Simulation summary

With r2SCAN meta-GGA, we obtain for PbMg3S4 [R3m] (remark: doubtful) a hole effective mass (harmonic mean over directions) of 2.324 m0.
Calculations on LiOH [P4/nmm, tetragonal] (+2% isotropic strain within the (001) plane) with GW (G₀W₀@PBE) yield a calculated smallest direct gap of 7.452 eV.